Q: What does GGA-PBEsol give for O-site H (H_O) (site 3 of 4) in zinc tantalum oxide (Zn₃Ta₂O₈) (space group C2/c, no. 15) (1/16 substitution)?
A: The ΔE_sub is 5.31 eV.

Task: estimate the r2SCAN+rVV10 result for Ru-site Fe (Fe_Ru) (site 3 of 3) in Mg-Y-Ru compound MgY₆Ru₅ (space group C2/m, no. 12) (1/10 substitution) (remark: doubtful: it includes the strain energy of another functional's geometry).
Answer: ΔE_sub 1.06 eV